First-principles data

When an aluminum-on-magnesium substitution in periclase (MgO) is calculated with r2SCAN with HSE06 band edges (remark: this method missed its lab check), the highest stable charge is 1 e and the lowest stable charge is 0.00 e.

When H adatom on free-standing monolayer SnO is calculated with dielectric-dependent range-separated hybrid r2SCAN, the highest stable charge is 1 e and the lowest stable charge is -1 e.

We ran DD-RSH-CAM on a palladium substitutional in C (Fd-3m, cubic) and found that its highest stable charge is 2 e.

We ran HSE06 on a niobium-on-silicon substitution in alpha-Si3N4 (6c Wyckoff site, 4 N neighbors, mean distance 1.74 Å) (remark: a further charge may be stable; this method missed its lab check) and found that its highest stable charge is 1 e and its lowest stable charge is -3 e.

When H on N's site in YAl3N4 (Cm) (an ordered alloy, on the 2a site with 2 Al + 2 Y neighbours at a mean 1.99 Å) is calculated with HSE06, the highest stable charge is 2 e and the lowest stable charge is 0.00 e.

When the iron interstitial in BN (F-43m, cubic) is calculated with DD-RSH-CAM (remark: a lower state may be missing; this method missed its lab check), the highest stable charge is 2 e and the lowest stable charge is -1 e.

When B on O's site in HfZrO4 (P21) (an ordered alloy, on the 2a site with 2 Zr + 1 Hf + 1 O neighbours at a mean 2.21 Å) is calculated with DD-RSH-CAM (remark: a further charge may be stable), the highest stable charge is 3 e and the lowest stable charge is -3 e.

We ran r2SCAN+rVV10 with HSE06 band edges on C on Bi's site in rhombohedral Bi2Te3 (R-3m) (remark: this method missed its lab check) and found that its highest stable charge is 0.00 e and its lowest stable charge is -1 e.